First-principles data

We ran MACE-MPA-0 (machine-learned potential) on Ni3Cu2Ga (Cmmm, no. 65) (uniaxial strain ∥ [001]: +2%) and found that its E_strain is 1.197 meV/atom and its tension-positive uniaxial stress is 1.687 GPa.
We ran DFT (r2SCAN) on Ca3SiO (Imma, no. 74) (uniaxial strain ∥ [100]: +2%) and found that its E_strain is 3.050 meV/atom and its tension-positive uniaxial stress is 2.433 GPa.